- Ba2GeTe2Se2 (P21/m): HSE06 with spin-orbit coupling where it matters, at 300 K conduction-band DOS effective mass from HSE06 1.48 m_0
- cubic GeSi$_7$ (P$\bar{4}$3m, #215): HSE06 with spin-orbit coupling where it matters, at 300 K conduction-band DOS effective mass from HSE06 0.36 m_0